Computed values

At the r²SCAN+rVV10 level, C$_{10}$H$_{16}$Cl$_{2}$Si$_{2}$ [P2$_{1}$/c, no. 14] shows an energy separation ΔE to the next valence band of 0.01 eV. According to r2SCAN meta-GGA, Na$_{3}$TlTe$_{2}$O$_{6}$ [P$\bar{3}$, no. 147] has an energy separation ΔE to the next valence band of 0.31 eV. At the r²SCAN+rVV10 level, C$_{4}$H$_{2}$N$_{2}$O$_{2}$STl$_{2}$ [P2$_{1}$/c, no. 14] shows an energy separation ΔE to the next valence band of 0.00 eV. At the r2SCAN meta-GGA level, BiAg$_{2}$F$_{5}$ [Pnma, no. 62] shows an energy separation ΔE to the next valence band of 0.00 eV. According to r2SCAN meta-GGA, Al$_{4}$CaS$_{7}$ [Pmn2$_{1}$, no. 31] has an energy separation ΔE to the next valence band of 0.00 eV. At the r²SCAN+rVV10 level, BiDy$_{2}$K$_{3}$Te$_{6}$ [C2/m, no. 12] shows an energy separation ΔE to the next valence band of 0.00 eV. At the r2SCAN meta-GGA level, Sr2ZnS3 [Pnma] shows an energy separation ΔE to the next valence band of 0.00 eV. At the r2SCAN meta-GGA level, V$_{2}$RbSbO$_{8}$ [C2/m, no. 12] shows an energy separation ΔE to the next valence band of 0.26 eV. According to r2SCAN meta-GGA, AlAgS$_{2}$ [Pna2$_{1}$, no. 33] has an energy separation ΔE to the next valence band of 0.00 eV. At the r²SCAN+rVV10 level, Dy$_{2}$NdRb$_{3}$S$_{6}$ [C2/m, no. 12] shows an energy separation ΔE to the next valence band of 0.00 eV. At the r2SCAN meta-GGA level, LuBaSi$_{4}$N$_{7}$ [P6$_{3}$mc, no. 186] shows an energy separation ΔE to the next valence band of 0.31 eV. At the r²SCAN+rVV10 level, ε-InSe [P-6m2] shows an energy separation ΔE to the next valence band of 1.05 eV.